| Crystal | Space group | Case | Theory | Result |
|---|---|---|---|---|
| WPt8 | I4/mmm | Pd substituting for Pt (next to 10 Pt and 2 W), 1 in 24 | r2SCAN+SOC | DOS within ~0.4 eV of EF 0.780 states/eV per atom |
| AgPdLaMg | R3m | (11-20) slab, 9.3 Å film | r2SCAN meta-GGA | E_surf 1.0 J m-2 |